DFT-r2SCAN predicts that Cd2P3I [C2/c] has a Vzz at the Cd nucleus of -13.1 ×10²¹ V/m², a η of the EFG at Cd of 0.97, a Vzz at the I nucleus of -21.2 ×10²¹ V/m², a η of the EFG at I of 0.15, a magnitude of e²qQ/h at the I site of 353 MHz and a maximum iodine nuclear quadrupole resonance (NQR) frequency of 105 MHz.
DFT-r2SCAN predicts that Sr2Ga2Ge3 [Cmcm, no. 63] has an average Bader volume per Sr atom of 19.8 Å³, an average Bader volume per Ga atom of 21.2 Å³ and an average Bader volume per Ge atom of 28.2 Å³.
DFT-r2SCAN predicts that Hf2TiInC [P4/mmm, no. 123] has a Fermi-level density of states of 0.57 per eV per atom.
DFT-r2SCAN gives Ba3Au2Sn2 [C2/m] a formation enthalpy of -0.79 eV/atom.